First-principles data

With r2SCAN+rVV10, we obtain for the (10-11) surface of InGaSe3 (P61) a surface energy of 0.48 J m-2.

Calculations on the (201) surface of Zn3Zr2O7 (Cmc21) with r²SCAN yield a surface energy of 1.32 J m-2.

With r²SCAN, we obtain for the (001) face of Al₂Co₃Fe (P4/mmm) a surface energy of 2.65 J m-2.

Calculations on the (10-13) face of SSb₂Sc₃ (P-3m1) with r2SCAN+rVV10 yield a surface energy of 0.85 J m-2.

With r2SCAN+rVV10, we obtain for the (110) face of AsCd₃Cl₃ (Pnma) a surface energy of 0.44 J m-2.

Calculations on the (11-22) face of Mg₂Pd₃Sc₃ (P6₃/mcm) with r²SCAN yield a surface energy of 1.26 J m-2.

Calculations on the (1-10) face of I₂PdTe (P-1) with r2SCAN+rVV10 (remark: perhaps lowered by a distortion) yield a surface energy of 0.31 J m-2.

Calculations on the (110) face of purple plague (Al₂Au) with r²SCAN yield a surface energy of 1.33 J m-2.

With r²SCAN, we obtain for the (110) face of Fe₄Pd₅ (I4/mmm) a surface energy of 1.81 J m-2.

Calculations on the (011) face of AlN₂Ti₄ (Cmcm) with r²SCAN yield a surface energy of 2.12 J m-2.

Calculations on the (221) face of FeMn₃ (P4/mmm) with r²SCAN yield a surface energy of 2.04 J m-2.

Calculations on the (20-21) face of Al₃Ti₄ (P6/mmm) with r²SCAN yield a surface energy of 2.03 J m-2.